First-principles data

C36H16N4O2 (P-1); r2SCAN+rVV10; minimum C–H interatomic distance 1.08 Å; minimum C–O interatomic distance 1.22 Å; minimum C–N interatomic distance 1.31 Å; smallest carbon–carbon separation d_min 1.38 Å
Mn2F7 (C2/m); r2SCAN+U; minimum Mn–F interatomic distance 1.75 Å
In2BaCs2Br6 (C2/m); r2SCAN+rVV10; minimum In–Br interatomic distance 2.86 Å; minimum Ba–Br interatomic distance 3.17 Å; minimum Cs–Br interatomic distance 3.57 Å
PmAgCsCl5 (C2/c); r2SCAN+rVV10; minimum Ag–Cl interatomic distance 2.59 Å; minimum Pm–Cl interatomic distance 2.70 Å; minimum Cs–Cl interatomic distance 3.39 Å
Gd2CN3I (Cmmm); r2SCAN; minimum C–N interatomic distance 1.23 Å; minimum Gd–N interatomic distance 2.25 Å; minimum Gd–I interatomic distance 3.22 Å
Al3Zr5Hf (P63/mcm); r2SCAN; minimum Zr–Al interatomic distance 2.81 Å; smallest hafnium–hafnium separation d_min 2.96 Å; smallest zirconium–zirconium separation d_min 2.96 Å
SnInRh3S2 (R-3m); r2SCAN; minimum Rh–S interatomic distance 2.30 Å; minimum Rh–In interatomic distance 2.80 Å; minimum Rh–Sn interatomic distance 2.81 Å
K2LaPrS4 (P2/m); r2SCAN+rVV10; minimum Pr–S interatomic distance 2.88 Å; minimum La–S interatomic distance 2.90 Å; minimum K–S interatomic distance 3.21 Å
HfPa8S17 (C2/m); r2SCAN; minimum Hf–S interatomic distance 2.45 Å; minimum Pa–S interatomic distance 2.73 Å
CuCa3Si3 (C2/m); r2SCAN; smallest silicon–silicon separation d_min 2.42 Å; minimum Cu–Si interatomic distance 2.51 Å; minimum Ca–Si interatomic distance 3.00 Å
Al4RhSr (Pmma); r2SCAN; minimum Rh–Al interatomic distance 2.36 Å; minimum Sr–Rh interatomic distance 3.13 Å
PtNi6Fe (P-6m2); r2SCAN; smallest nickel–nickel separation d_min 2.49 Å; minimum Fe–Ni interatomic distance 2.53 Å; minimum Ni–Pt interatomic distance 2.53 Å
AuRhSb4 (P21/c); r2SCAN; minimum Rh–Sb interatomic distance 2.62 Å; minimum Au–Sb interatomic distance 2.76 Å
Au3Cu4Pd (Pmma); r2SCAN; minimum Cu–Au interatomic distance 2.64 Å; minimum Pd–Cu interatomic distance 2.65 Å
Mg2PtIn (P63/mmc); r2SCAN; minimum Pt–In interatomic distance 2.67 Å; minimum Mg–Pt interatomic distance 2.77 Å
NiHfSc (Pnma); r2SCAN; minimum Hf–Ni interatomic distance 2.49 Å; minimum Sc–Ni interatomic distance 2.55 Å